Calculations on InGaS3 (Cmc21) with HSE06+D3 yield a highest Γ-point phonon frequency without LO–TO splitting (HSE06) of 407 cm-1, a fraction of the total IR intensity in the strongest line (HSE06) of 21 %, an integrated molar absorption coefficient of the strongest IR line at the HSE06 level of 374 km/mol per formula unit, a total IR intensity per unit volume (HSE06) of 16.83 km/mol per Å³ and a position of the strongest IR peak (HSE06) of 266 cm-1.
With DFT (r2SCAN), we obtain for NbPtGe (Pnma, No. 62) an increase in Raman shift of the highest-energy Raman-allowed mode under a linear compression of 1% of 14.5 cm-1.
With DFT (r2SCAN), we obtain for Sr2La2O5(001) (Cmcm, No. 63) a specific surface energy of 0.82 J m-2.
With AMSET without the carriers' screening of phonons (r2SCAN's bands fitted to HSE06's, with spin-orbit coupling), we obtain for zincblende aluminium phosphide a fraction of electron scattering due to polar phonons in the pure crystal at 600 K of 87 %, a best-to-worst-axis S²σ ratio at 600 K from AMSET, at the electron concentration that maximizes the best-axis S²σ of 1.0, an n-type PF_max at 600 K (AMSET, best axis) of 21.8 μW/(cm K²), an electron conductivity σn at 600 K (10¹⁹ electrons/cm³, AMSET) of 107 S/cm and an AMSET-calculated mobility at 600 K for an electron concentration of 10¹⁹ cm⁻³ of 67 cm2/V·s.